DFT results

- fcc Al(111) surface, 14.0 Å film: GGA-PBE surface energy 0.81 J/m2 [experimental value: Al (fcc, Fm-3m): mean surface energy = 1.14 J/m²]